First-principles data

formula & space group & system & theory & remark & result & observed \\
\hline
NbSSe & R3m, #160 & -0.8% isotropic strain within the (0001) plane & DFT-r2SCAN & - & density of states within about 0.2 eV of the Fermi energy 0.835 states/eV per atom; average v$_F$ 2.441 10⁵ m/s & - \\
K$_2$WCl$_6$ & Fm$\bar{3}$m, #225 & - & DFT-PBE & doubtful: it includes the strain energy of another functional's geometry & enthalpy of formation -1.35 eV/atom & formation enthalpy -1380 kJ/mol (single crystal, 298 K) \\
MnCoPdNi & Pmm2, #25 & +2.25% isotropic strain within the (100) plane & DFT-r2SCAN & - & density of states within about 0.2 eV of the Fermi energy 0.565 states/eV per atom; average v$_F$ 4.139 10⁵ m/s; spin polarisation of the electronic states near the Fermi level -51.69 %; max. atomic spin moment m$_s$ 3.673 Bohr magnetons & - \\
Sc$_2$InAlN$_4$ & Cmmm, #65 & uniaxially strained by +1% along [100] & DFT-PBE & - & a-axis lattice constant 6.392 angstrom; b lattice parameter 8.962 angstrom; unit-cell edge length c 3.141 angstrom; density ρ 5.310 g/cm^3; mean distance to the closest neighbouring atom 2.187 angstrom; smallest first-neighbour distance of indium 2.313 angstrom & - \\
cubic perovskite SrZrO$_3$ & - & - & WC & - & electron effective mass m* 0.48 m_0 & - \\
GeSiO4 & Cmmm & +1.5% biaxial strain in the (001) plane & DFT-PBE & - & mean atomic volume 9.1 Å³ per atom & - \\
CaFe$_2$B$_2$O$_6$ & I4/mcm, #140 & - & PBE+U & - & enthalpy of formation -2.44 eV/atom & - \\
SnGe4Si & C2 & - & GFN1-xTB (tight binding) & - & Debye temperature from elastic constants 286.4 K & - \\
InAl$_5$N$_6$ & P31m, #157 & - & DFT-PBE & - & a-axis lattice constant 5.540 angstrom; unit-cell edge length c 5.146 angstrom; density ρ 4.052 g/cm^3; mean distance to the closest neighbouring atom 1.920 angstrom & - \\
Li$_2$MnFeO$_4$ & I$\bar{4}$m2, #119 & uniaxially strained by +2% along [110] & DFT-PBE & - & a-axis lattice constant 4.115 angstrom; unit-cell edge length c 8.558 angstrom; density ρ 4.324 g/cm^3; mean distance to the closest neighbouring atom 2.011 angstrom; smallest first-neighbour distance of lithium 2.059 angstrom; distance from lithium to the furthest atom in its first coordination sphere 2.219 angstrom & - \\
CoNi$_2$Cu$_2$ & R3m, #160 & pressure: 10 GPa & EAM (force field) & - & mean atomic volume 10.7 Å³ per atom & - \\
RuPdNi$_2$Ge$_4$ & Pm, #6 & +0.5% isotropic strain within the (001) plane & DFT-PBEsol & - & density of states within about 0.2 eV of the Fermi energy 0.350 states/eV per atom; ΔE vs. the undeformed cell 0.466 meV per atom; average of the two in-plane principal stresses (tension taken as positive) 1.163 GPa & - \\